## inward-diffusion transition state of N at the stepped Rh(211) surface, between the most stable absorbed states of N at depths ≤ 2.15 Å and 2.15–4.3 Å, at 1.4 atoms/nm²
rev-vdW-DF2 results
maximum displacement of the host atoms: 0.46 Å
host-lattice strain energy: 1.32 eV

## the transition state for diffusion of O into the Si/Ti-terminated C54-TiSi2(131) surface, axes a < b < c, 1.4 O atoms/nm², between its most stable site up to 2.15 Å deep and that 2.15 to 4.3 Å deep
rev-vdW-DF2 results
maximum displacement of the host atoms: 1.23 Å
host-lattice strain energy: 1.08 eV

## transition-state structure for O diffusing into NiSi(010) (Ni/Si termination), axes b < a < c, 1.7 O atoms/nm², between its most stable site up to 2.15 Å deep and that 2.15 to 4.3 Å deep
rev-vdW-DF2 results
remark: the saddle leads to a state with a displaced host atom
maximum displacement of the host atoms: 1.60 Å
host-lattice strain energy: 2.43 eV

## subsurface interstitial P under the Cu(100) surface, 1.7 P atoms/nm², most stable site 2.15 to 4.3 Å deep
rev-vdW-DF2 results
maximum displacement of the host atoms: 0.83 Å
host-lattice strain energy: 2.48 eV

## interstitial O atom beneath the W(100) surface, 1.2 oxygen atoms per nm², in the most stable of the sites lying 2.15 to 4.3 Å under the surface
rev-vdW-DF2 results
maximum displacement of the host atoms: 0.42 Å
host-lattice strain energy: 1.77 eV

## S in-diffusion saddle point at the (111)-oriented Pd surface, S coverage 1.7 atoms/nm², between the most stable surface site and the most stable subsurface site up to 2.15 Å deep
rev-vdW-DF2 results
maximum displacement of the host atoms: 1.93 Å
host-lattice strain energy: 2.39 eV

## TS for B hopping inward at Ni(100) in its ferromagnetic state, between the most stable absorbed states of B at depths ≤ 2.15 Å and 2.15–4.3 Å, at 1.8 atoms/nm²
rev-vdW-DF2 results
remark: a whole plane shifted sideways, so it may depend on the slab's size; the saddle leads to a state with a displaced host atom
maximum displacement of the host atoms: 2.54 Å
host-lattice strain energy: 1.80 eV

## atomic hydrogen occupying a subsurface interstice of aluminum/ruthenium-terminated RuAl(110), adsorbate density 10.5 H nm⁻² (8/cell), lowest-energy subsurface position of the weakest-bound atom for depths down to 2.15 Å, remaining adsorbates on the surface
rev-vdW-DF2 results
maximum host displacement Δr_max due to all H atoms in the cell: 0.18 Å
total strain energy of the substrate in the simulation cell, arising from all its H atoms: 0.46 eV

## transition state for diffusion of O into the Si-terminated MnP-type RhSi(011) surface, axes b < a < c, the most weakly bound atom of an adsorbed layer of 5.1 O atoms/nm² (4 per cell), with the others left on the surface, between its most stable site on the surface and that up to 2.15 Å deep
rev-vdW-DF2 results
remark: the saddle leads to a state with a displaced host atom
maximum host displacement Δr_max due to all O atoms in the cell: 2.12 Å
total strain energy of the substrate in the simulation cell, arising from all its O atoms: 5.45 eV

## atomic nitrogen occupying a subsurface interstice of aluminum/nickel-terminated NiAl(110), N coverage 10.0 atoms/nm² (7 per cell), most weakly bound atom at its most stable site 2.15–4.3 Å below the surface, the rest staying adsorbed
rev-vdW-DF2 results
remark: the layer reconstructs the surface, and other reconstructions may be lower
maximum host displacement Δr_max due to all N atoms in the cell: 1.94 Å
total strain energy of the substrate in the simulation cell, arising from all its N atoms: 6.95 eV

## O adatom on Ru(0001), weakest-bound O at 15.7 atoms/nm² (9/cell), most stable site, others still adsorbed
rev-vdW-DF2 results
maximum host displacement Δr_max due to all O atoms in the cell: 0.12 Å
total strain energy of the substrate in the simulation cell, arising from all its O atoms: 0.86 eV

## F at a subsurface interstitial site of Si-terminated IrSi(011), axis convention b < a < c, 5.1 F atoms per nm² (4 per cell), most weakly bound atom in the most stable site within the top 2.15 Å below the surface, other atoms of the layer left on the surface
rev-vdW-DF2 results
remark: a host atom moved far off its site
maximum host displacement Δr_max due to all F atoms in the cell: 1.40 Å
total strain energy of the substrate in the simulation cell, arising from all its F atoms: 2.06 eV